First-principles data

## Cr1 F8 H2 K2 (P21/c)
r²SCAN+U results
mean on site force constant (K): 39 N/m
mean on site force constant (Cr): 615 N/m
mean on site force constant (H): 209 N/m
mean on site force constant (F): 166 N/m

## monoclinic aluminium niobate (C2/m)
r²SCAN results
electron Frohlich coupling: 3.11
electron polaron binding: 300 meV
hole Frohlich coupling: 4.37
hole polaron binding: 432 meV
mean longitudinal polar phonon: 93 meV

## LaVN3 (P1)
r²SCAN results
remark: signs depend on the cell's orientation
ions' part of the Pockels coefficient (r33): -6.28 pm/V
ions' part of the Pockels coefficient (r51): -1.98 pm/V
ions' part of the Pockels coefficient (r11): 3.89 pm/V
ions' part of the Pockels coefficient (r13): -1.20 pm/V
ions' part of the Pockels coefficient (r22): 2.95 pm/V
ions' part of the Pockels coefficient (r32): -1.46 pm/V

## LaFe4P12 (Im-3)
r²SCAN results
remark: without LO-TO splitting
highest zone-center phonon: 429 cm-1

## Fe2 Ga2 S5 (P-3m1)
r²SCAN+rVV10 results
volume: 18.9 Å³/atom

## Ga2 Mg3 S6 (R3), electrons
HSE06+SOC results
Seebeck coefficient at 900 K (doping 1e+18 per cm³): -505 μV/K
Seebeck coefficient at 900 K (doping 1e+19 per cm³): -310 μV/K
Seebeck coefficient at 900 K (doping 1e+20 per cm³): -136 μV/K

## Cd2 Cl1 P3 (C2/c)
r²SCAN results
highest phonon frequency: 470 cm-1
mean phonon frequency: 208 cm-1
Debye temperature of the mean phonon frequency: 400 K
widest phonon gap: 77 cm-1
zero point energy: 38.8 meV/atom
isochoric specific heat at 298 K: 0.379 J/(g K)

## Ba1 Ca2 P2 (P-3m1), temperature: 300 K
r²SCAN+rVV10 results
frequency below which heat is carried (50%): 47 cm-1
frequency below which heat is carried (90%): 182 cm-1

## Ba1 Ge1 Hf1 O5 (C2/c)
r²SCAN results
static dielectric constant: 16.7

## Ruddlesden-Popper Rb3Cd2Cl7, electrons
HSE06+SOC results
highest power factor over relaxation time (300 K): 3.5 ×10¹⁰ W/(m K² s)
highest power factor over relaxation time (600 K): 8.4 ×10¹⁰ W/(m K² s)
highest power factor over relaxation time (900 K): 13 ×10¹⁰ W/(m K² s)

## Al1 F6 In1 V1 (P312), temperature: 300 K
r²SCAN+U results
median free path (heat carriers): 2.6 nm
median speed (heat carriers): 1.8 km/s
median lifetime (heat carriers): 1.4 ps

## Ba1 Cu2 Si1 Te4 (I222), electrons
HSE06+SOC results
Seebeck coefficient at 300 K (doping 1e+18 per cm³): -349 μV/K
Seebeck coefficient at 300 K (doping 1e+19 per cm³): -162 μV/K
Seebeck coefficient at 300 K (doping 1e+20 per cm³): -44 μV/K

## Al2 Bi1 Ga1 Se6 (C2/c)
r²SCAN+rVV10 results
remark: without LO-TO splitting
highest zone-center phonon: 445 cm-1

## sarcopside-type nickel orthophosphate
HSE results
electronic permittivity: 3.16
refractive index: 1.78
birefringence: 0.090
reflectance below the gap: 0.078
electronic polarisability: 13.9 Å³ per formula unit

## La3 O1 Zn1 (Imma)
r²SCAN+rVV10 results
highest mode slope: 10.2 cm-1/GPa
highest mode Gruneisen parameter: 2.01
least Gruneisen parameter of modes from 50 cm-1: -0.4
bulk modulus: 68 GPa

## N2 O1 Ti1 Zn2 (Cmc21)
r²SCAN results
powder d: 9.33 pm/V
largest d with pump and harmonic polarised alike: 19.4 pm/V
Miller ratio: 0.081 pm/V